Relaxed structures from a DFT study of HCO adsorbed on Ir(111) precovered with 2.9 PF3 per nm²

They can include metastable forms and reference structures, such as a clean host or a free molecule. Learned potentials proposed many of the starting structures, and made any amorphous part.

A slab (CF9HIr96OP3), relaxed in rev-vdW-DF2 with the first 64 atoms held:
111
Lattice="10.9144 0 0 -5.4572 9.4522 0 0 0 27.5" pbc="T T F"
Ir 1.364 0.788 6
Ir 4.093 0.788 6
Ir 6.822 0.788 6
Ir 9.55 0.788 6
Ir 0 3.151 6
Ir 2.729 3.151 6
Ir 5.457 3.151 6
Ir 8.186 3.151 6
Ir -1.364 5.514 6
Ir 1.364 5.514 6
Ir 4.093 5.514 6
Ir 6.822 5.514 6
Ir -2.729 7.877 6
Ir 0 7.877 6
Ir 2.729 7.877 6
Ir 5.457 7.877 6
Ir 0 0 8.228
Ir 2.729 0 8.228
Ir 5.457 0 8.228
Ir 8.186 0 8.228
Ir -1.364 2.363 8.228
Ir 1.364 2.363 8.228
Ir 4.093 2.363 8.228
Ir 6.822 2.363 8.228
Ir -2.729 4.726 8.228
Ir 0 4.726 8.228
Ir 2.729 4.726 8.228
Ir 5.457 4.726 8.228
Ir -4.093 7.089 8.228
Ir -1.364 7.089 8.228
Ir 1.364 7.089 8.228
Ir 4.093 7.089 8.228
Ir 0 1.575 10.456
Ir 2.729 1.575 10.456
Ir 5.457 1.575 10.456
Ir 8.186 1.575 10.456
Ir -1.364 3.938 10.456
Ir 1.364 3.938 10.456
Ir 4.093 3.938 10.456
Ir 6.822 3.938 10.456
Ir -2.729 6.301 10.456
Ir 0 6.301 10.456
Ir 2.729 6.301 10.456
Ir 5.457 6.301 10.456
Ir -4.093 8.665 10.456
Ir -1.364 8.665 10.456
Ir 1.364 8.665 10.456
Ir 4.093 8.665 10.456
Ir 1.364 0.788 12.684
Ir 4.093 0.788 12.684
Ir 6.822 0.788 12.684
Ir 9.55 0.788 12.684
Ir 0 3.151 12.684
Ir 2.729 3.151 12.684
Ir 5.457 3.151 12.684
Ir 8.186 3.151 12.684
Ir -1.364 5.514 12.684
Ir 1.364 5.514 12.684
Ir 4.093 5.514 12.684
Ir 6.822 5.514 12.684
Ir -2.729 7.877 12.684
Ir 0 7.877 12.684
Ir 2.729 7.877 12.684
Ir 5.457 7.877 12.684
Ir 5.464 0.006 14.899
Ir -1.362 2.361 14.892
Ir 1.368 2.375 14.905
Ir 4.095 2.361 14.893
Ir 6.812 2.354 14.899
Ir -2.723 4.736 14.9
Ir 0.013 4.727 14.902
Ir 2.736 4.711 14.949
Ir 5.451 4.72 14.91
Ir -4.085 7.081 14.903
Ir -1.368 7.081 14.908
Ir 1.37 7.085 14.898
Ir 4.097 7.097 14.914
Ir -2.726 9.448 14.889
Ir 2.737 9.449 14.905
Ir 5.449 9.444 14.911
Ir 2.714 1.538 17.049
Ir 6.859 3.943 17.042
Ir 0.003 1.579 17.059
Ir 8.194 1.591 17.072
Ir -1.364 3.92 17.058
Ir 4.118 3.946 17.131
Ir 0.023 6.319 17.068
Ir 2.726 6.318 17.07
Ir 5.466 6.293 17.066
Ir -4.074 8.677 17.062
Ir -1.352 8.677 17.065
Ir 1.349 8.669 17.069
Ir 5.462 1.584 17.258
Ir 1.36 3.935 17.31
Ir -2.716 6.308 17.299
Ir 4.094 8.668 17.3
C 5.091 2.262 19.047
O 4.492 3.365 19.197
P 1.276 3.88 19.462
P -2.716 6.33 19.453
P 4.053 8.687 19.454
H 5.38 1.73 19.977
F 10.539 0.13 20.236
F 1.832 2.625 20.228
F -0.122 3.955 20.183
F 7.768 5.039 20.241
F -1.376 6.626 20.221
F 4.272 7.347 20.242
F -3.624 7.364 20.215
F 2.748 9.162 20.197
F 2.009 4.997 20.286

A slab (CF9HIr96OP3), relaxed in rev-vdW-DF2 with the first 64 atoms held:
111
Lattice="10.9144 0 0 -5.4572 9.4522 0 0 0 27.5" pbc="T T F"
Ir 1.364 0.788 6
Ir 4.093 0.788 6
Ir 6.822 0.788 6
Ir 9.55 0.788 6
Ir 0 3.151 6
Ir 2.729 3.151 6
Ir 5.457 3.151 6
Ir 8.186 3.151 6
Ir -1.364 5.514 6
Ir 1.364 5.514 6
Ir 4.093 5.514 6
Ir 6.822 5.514 6
Ir -2.729 7.877 6
Ir 0 7.877 6
Ir 2.729 7.877 6
Ir 5.457 7.877 6
Ir 0 0 8.228
Ir 2.729 0 8.228
Ir 5.457 0 8.228
Ir 8.186 0 8.228
Ir -1.364 2.363 8.228
Ir 1.364 2.363 8.228
Ir 4.093 2.363 8.228
Ir 6.822 2.363 8.228
Ir -2.729 4.726 8.228
Ir 0 4.726 8.228
Ir 2.729 4.726 8.228
Ir 5.457 4.726 8.228
Ir -4.093 7.089 8.228
Ir -1.364 7.089 8.228
Ir 1.364 7.089 8.228
Ir 4.093 7.089 8.228
Ir 0 1.575 10.456
Ir 2.729 1.575 10.456
Ir 5.457 1.575 10.456
Ir 8.186 1.575 10.456
Ir -1.364 3.938 10.456
Ir 1.364 3.938 10.456
Ir 4.093 3.938 10.456
Ir 6.822 3.938 10.456
Ir -2.729 6.301 10.456
Ir 0 6.301 10.456
Ir 2.729 6.301 10.456
Ir 5.457 6.301 10.456
Ir -4.093 8.665 10.456
Ir -1.364 8.665 10.456
Ir 1.364 8.665 10.456
Ir 4.093 8.665 10.456
Ir 1.364 0.788 12.684
Ir 4.093 0.788 12.684
Ir 6.822 0.788 12.684
Ir 9.55 0.788 12.684
Ir 0 3.151 12.684
Ir 2.729 3.151 12.684
Ir 5.457 3.151 12.684
Ir 8.186 3.151 12.684
Ir -1.364 5.514 12.684
Ir 1.364 5.514 12.684
Ir 4.093 5.514 12.684
Ir 6.822 5.514 12.684
Ir -2.729 7.877 12.684
Ir 0 7.877 12.684
Ir 2.729 7.877 12.684
Ir 5.457 7.877 12.684
Ir 0.005 0.007 14.911
Ir -1.351 2.356 14.902
Ir 1.363 2.355 14.911
Ir 4.099 2.361 14.898
Ir 6.823 2.357 14.885
Ir 0.008 4.721 14.898
Ir 2.735 4.736 14.908
Ir 5.454 4.717 14.891
Ir 8.184 4.721 14.885
Ir -1.361 7.098 14.904
Ir 1.373 7.082 14.901
Ir 4.098 7.069 14.934
Ir 6.812 7.081 14.918
Ir -2.72 9.445 14.904
Ir -0.008 9.439 14.902
Ir 2.734 9.44 14.893
Ir 5.476 1.55 17.052
Ir 2.746 1.589 17.067
Ir 8.173 1.568 17.067
Ir -1.381 3.949 17.067
Ir 1.384 3.932 17.064
Ir -2.713 6.284 17.053
Ir -0.01 6.271 17.061
Ir 5.478 6.341 17.121
Ir -4.084 8.656 17.064
Ir 1.383 8.673 17.063
Ir 4.084 8.679 17.064
Ir 4.113 3.894 17.167
Ir 6.845 3.908 17.171
Ir 0.002 1.579 17.294
Ir 2.709 6.301 17.299
Ir -1.36 8.656 17.299
C 5.539 4.313 18.736
O 5.514 5.589 19.062
P -0.054 1.595 19.451
P 2.581 6.3 19.459
P -1.366 8.715 19.454
H 5.511 3.614 19.592
F 1.175 6.538 20.128
F 0.13 0.246 20.234
F 3.095 0.232 20.192
F 9.563 2.096 20.183
F 0.991 2.464 20.239
F -0.061 9.145 20.218
F 2.967 5.02 20.282
F -1.691 7.411 20.262
F 3.393 7.366 20.273

A slab (CF9HIr96OP3), relaxed in rev-vdW-DF2 with the first 64 atoms held:
111
Lattice="10.9144 0 0 -5.4572 9.4522 0 0 0 27.5" pbc="T T F"
Ir 1.364 0.788 6
Ir 4.093 0.788 6
Ir 6.822 0.788 6
Ir 9.55 0.788 6
Ir 0 3.151 6
Ir 2.729 3.151 6
Ir 5.457 3.151 6
Ir 8.186 3.151 6
Ir -1.364 5.514 6
Ir 1.364 5.514 6
Ir 4.093 5.514 6
Ir 6.822 5.514 6
Ir -2.729 7.877 6
Ir 0 7.877 6
Ir 2.729 7.877 6
Ir 5.457 7.877 6
Ir 0 0 8.228
Ir 2.729 0 8.228
Ir 5.457 0 8.228
Ir 8.186 0 8.228
Ir -1.364 2.363 8.228
Ir 1.364 2.363 8.228
Ir 4.093 2.363 8.228
Ir 6.822 2.363 8.228
Ir -2.729 4.726 8.228
Ir 0 4.726 8.228
Ir 2.729 4.726 8.228
Ir 5.457 4.726 8.228
Ir -4.093 7.089 8.228
Ir -1.364 7.089 8.228
Ir 1.364 7.089 8.228
Ir 4.093 7.089 8.228
Ir 0 1.575 10.456
Ir 2.729 1.575 10.456
Ir 5.457 1.575 10.456
Ir 8.186 1.575 10.456
Ir -1.364 3.938 10.456
Ir 1.364 3.938 10.456
Ir 4.093 3.938 10.456
Ir 6.822 3.938 10.456
Ir -2.729 6.301 10.456
Ir 0 6.301 10.456
Ir 2.729 6.301 10.456
Ir 5.457 6.301 10.456
Ir -4.093 8.665 10.456
Ir -1.364 8.665 10.456
Ir 1.364 8.665 10.456
Ir 4.093 8.665 10.456
Ir 1.364 0.788 12.684
Ir 4.093 0.788 12.684
Ir 6.822 0.788 12.684
Ir 9.55 0.788 12.684
Ir 0 3.151 12.684
Ir 2.729 3.151 12.684
Ir 5.457 3.151 12.684
Ir 8.186 3.151 12.684
Ir -1.364 5.514 12.684
Ir 1.364 5.514 12.684
Ir 4.093 5.514 12.684
Ir 6.822 5.514 12.684
Ir -2.729 7.877 12.684
Ir 0 7.877 12.684
Ir 2.729 7.877 12.684
Ir 5.457 7.877 12.684
Ir -0.001 0.007 14.911
Ir 5.469 0.004 14.94
Ir -1.355 2.352 14.908
Ir 1.355 2.354 14.899
Ir 4.09 2.364 14.896
Ir 6.819 2.353 14.908
Ir -2.724 4.733 14.9
Ir 0.011 4.729 14.889
Ir 2.739 4.717 14.903
Ir 5.454 4.711 14.896
Ir -4.082 7.077 14.911
Ir -1.363 7.082 14.905
Ir 1.365 7.099 14.912
Ir 4.101 7.089 14.894
Ir -2.719 9.448 14.889
Ir 2.722 9.441 14.91
Ir 2.724 1.546 17.045
Ir 6.861 3.94 17.043
Ir 5.471 1.577 17.129
Ir 8.199 1.582 17.062
Ir -1.341 3.938 17.062
Ir 1.376 3.949 17.063
Ir 0.025 6.278 17.065
Ir 2.768 6.266 17.07
Ir 5.452 6.299 17.073
Ir 4.113 8.64 17.067
Ir -4.076 8.656 17.065
Ir -1.378 8.666 17.065
Ir 0.014 1.571 17.298
Ir 4.117 3.927 17.258
Ir -2.71 6.298 17.308
Ir 1.39 8.638 17.3
C 4.495 3.247 19.048
O 5.119 2.159 19.197
P 0.038 1.577 19.451
P -2.735 6.259 19.46
P 1.385 8.62 19.454
H 4.175 3.76 19.978
F 10.667 0.242 20.232
F 7.533 0.347 20.231
F 1.357 1.99 20.208
F -0.958 2.508 20.233
F 7.188 5.286 20.203
F -1.428 5.871 20.243
F 2.061 7.426 20.223
F 0.013 8.624 20.222
F -3.086 7.571 20.252

A slab (CF9HIr96OP3), relaxed in rev-vdW-DF2 with the first 64 atoms held:
111
Lattice="10.9144 0 0 -5.4572 9.4522 0 0 0 27.5" pbc="T T F"
Ir 1.364 0.788 6
Ir 4.093 0.788 6
Ir 6.822 0.788 6
Ir 9.55 0.788 6
Ir 0 3.151 6
Ir 2.729 3.151 6
Ir 5.457 3.151 6
Ir 8.186 3.151 6
Ir -1.364 5.514 6
Ir 1.364 5.514 6
Ir 4.093 5.514 6
Ir 6.822 5.514 6
Ir -2.729 7.877 6
Ir 0 7.877 6
Ir 2.729 7.877 6
Ir 5.457 7.877 6
Ir 0 0 8.228
Ir 2.729 0 8.228
Ir 5.457 0 8.228
Ir 8.186 0 8.228
Ir -1.364 2.363 8.228
Ir 1.364 2.363 8.228
Ir 4.093 2.363 8.228
Ir 6.822 2.363 8.228
Ir -2.729 4.726 8.228
Ir 0 4.726 8.228
Ir 2.729 4.726 8.228
Ir 5.457 4.726 8.228
Ir -4.093 7.089 8.228
Ir -1.364 7.089 8.228
Ir 1.364 7.089 8.228
Ir 4.093 7.089 8.228
Ir 0 1.575 10.456
Ir 2.729 1.575 10.456
Ir 5.457 1.575 10.456
Ir 8.186 1.575 10.456
Ir -1.364 3.938 10.456
Ir 1.364 3.938 10.456
Ir 4.093 3.938 10.456
Ir 6.822 3.938 10.456
Ir -2.729 6.301 10.456
Ir 0 6.301 10.456
Ir 2.729 6.301 10.456
Ir 5.457 6.301 10.456
Ir -4.093 8.665 10.456
Ir -1.364 8.665 10.456
Ir 1.364 8.665 10.456
Ir 4.093 8.665 10.456
Ir 1.364 0.788 12.684
Ir 4.093 0.788 12.684
Ir 6.822 0.788 12.684
Ir 9.55 0.788 12.684
Ir 0 3.151 12.684
Ir 2.729 3.151 12.684
Ir 5.457 3.151 12.684
Ir 8.186 3.151 12.684
Ir -1.364 5.514 12.684
Ir 1.364 5.514 12.684
Ir 4.093 5.514 12.684
Ir 6.822 5.514 12.684
Ir -2.729 7.877 12.684
Ir 0 7.877 12.684
Ir 2.729 7.877 12.684
Ir 5.457 7.877 12.684
Ir 5.46 0.008 14.903
Ir 8.194 0.001 14.893
Ir -1.364 2.374 14.914
Ir 1.369 2.367 14.886
Ir 4.097 2.354 14.895
Ir 6.814 2.357 14.894
Ir -2.718 4.718 14.899
Ir 0 4.721 14.906
Ir 2.743 4.727 14.944
Ir 5.452 4.721 14.909
Ir -4.092 7.098 14.912
Ir -1.353 7.092 14.888
Ir 1.377 7.078 14.91
Ir 4.088 7.078 14.91
Ir -5.449 9.441 14.909
Ir -2.733 9.44 14.899
Ir 2.704 1.571 17.046
Ir 6.849 3.954 17.044
Ir 0.016 1.569 17.065
Ir 8.193 1.558 17.072
Ir 1.371 3.913 17.063
Ir 4.114 3.925 17.133
Ir -2.703 6.298 17.062
Ir -0.006 6.317 17.066
Ir 5.482 6.294 17.062
Ir -1.334 8.656 17.064
Ir 1.368 8.691 17.07
Ir 4.086 8.677 17.067
Ir 5.472 1.581 17.251
Ir -1.346 3.934 17.307
Ir 2.733 6.318 17.299
Ir -4.076 8.656 17.3
C 5.05 2.223 19.047
O 4.435 3.317 19.196
P -1.382 3.924 19.459
P 2.727 6.32 19.454
P -4.053 8.676 19.453
H 5.311 1.676 19.976
F 2.407 0.178 20.205
F -0.4 2.978 20.241
F 8.206 3.523 20.208
F 2.037 5.134 20.221
F -1.084 5.252 20.245
F 4.096 6.316 20.227
F -3.718 7.354 20.234
F 2.044 7.507 20.228
F 5.558 9.073 20.238

A slab (F9Ir96P3), relaxed in rev-vdW-DF2 with the first 64 atoms held:
108
Lattice="10.9144 0 0 -5.4572 9.4522 0 0 0 27.5" pbc="T T F"
Ir 1.364 0.788 6
Ir 4.093 0.788 6
Ir 6.822 0.788 6
Ir 9.55 0.788 6
Ir 0 3.151 6
Ir 2.729 3.151 6
Ir 5.457 3.151 6
Ir 8.186 3.151 6
Ir -1.364 5.514 6
Ir 1.364 5.514 6
Ir 4.093 5.514 6
Ir 6.822 5.514 6
Ir -2.729 7.877 6
Ir 0 7.877 6
Ir 2.729 7.877 6
Ir 5.457 7.877 6
Ir 0 0 8.228
Ir 2.729 0 8.228
Ir 5.457 0 8.228
Ir 8.186 0 8.228
Ir -1.364 2.363 8.228
Ir 1.364 2.363 8.228
Ir 4.093 2.363 8.228
Ir 6.822 2.363 8.228
Ir -2.729 4.726 8.228
Ir 0 4.726 8.228
Ir 2.729 4.726 8.228
Ir 5.457 4.726 8.228
Ir -4.093 7.089 8.228
Ir -1.364 7.089 8.228
Ir 1.364 7.089 8.228
Ir 4.093 7.089 8.228
Ir 0 1.575 10.456
Ir 2.729 1.575 10.456
Ir 5.457 1.575 10.456
Ir 8.186 1.575 10.456
Ir -1.364 3.938 10.456
Ir 1.364 3.938 10.456
Ir 4.093 3.938 10.456
Ir 6.822 3.938 10.456
Ir -2.729 6.301 10.456
Ir 0 6.301 10.456
Ir 2.729 6.301 10.456
Ir 5.457 6.301 10.456
Ir -4.093 8.665 10.456
Ir -1.364 8.665 10.456
Ir 1.364 8.665 10.456
Ir 4.093 8.665 10.456
Ir 1.364 0.788 12.684
Ir 4.093 0.788 12.684
Ir 6.822 0.788 12.684
Ir 9.55 0.788 12.684
Ir 0 3.151 12.684
Ir 2.729 3.151 12.684
Ir 5.457 3.151 12.684
Ir 8.186 3.151 12.684
Ir -1.364 5.514 12.684
Ir 1.364 5.514 12.684
Ir 4.093 5.514 12.684
Ir 6.822 5.514 12.684
Ir -2.729 7.877 12.684
Ir 0 7.877 12.684
Ir 2.729 7.877 12.684
Ir 5.457 7.877 12.684
Ir 0.001 0.009 14.916
Ir -1.353 2.353 14.914
Ir 1.353 2.351 14.91
Ir 4.093 2.355 14.898
Ir 6.837 2.359 14.896
Ir -2.72 4.736 14.912
Ir 0.003 4.727 14.891
Ir 2.727 4.723 14.896
Ir 5.469 4.728 14.887
Ir -4.078 7.085 14.91
Ir -1.366 7.08 14.911
Ir 1.363 7.102 14.911
Ir 4.101 7.098 14.896
Ir -2.726 9.445 14.892
Ir 0.011 9.437 14.909
Ir 2.725 9.442 14.911
Ir 2.765 1.572 17.07
Ir 5.462 1.589 17.074
Ir 8.181 1.588 17.066
Ir -1.345 3.937 17.069
Ir 1.385 3.95 17.071
Ir 4.108 3.929 17.07
Ir 6.814 3.921 17.065
Ir 0.026 6.277 17.066
Ir 2.759 6.271 17.07
Ir 5.448 6.287 17.074
Ir 4.111 8.637 17.069
Ir -4.076 8.66 17.066
Ir -1.374 8.675 17.067
Ir 0.016 1.572 17.295
Ir -2.716 6.293 17.304
Ir 1.377 8.658 17.295
P 0.035 1.569 19.451
P -2.723 6.268 19.459
P 1.358 8.672 19.451
F 10.589 0.247 20.22
F 7.529 0.392 20.218
F 1.368 1.908 20.208
F -0.917 2.548 20.229
F 7.277 5.239 20.214
F -1.383 5.977 20.227
F 1.995 7.471 20.237
F -3.152 7.563 20.241
F -0.019 8.727 20.208
